{"formula": "CoSi3P3", "sg": "P21", "xc": "r2SCAN", "powder d_eff [pm/V]": 28.7, "d_max for E(2ω) ∥ E(ω) [pm/V]": 52.3, "Miller δ [pm/V]": 0.008}
{"formula": "CsSi(P2O7)F", "sg": "P21", "xc": "r2SCAN", "powder d_eff [pm/V]": 0.28, "d_max for E(2ω) ∥ E(ω) [pm/V]": 0.42, "Miller δ [pm/V]": 0.113}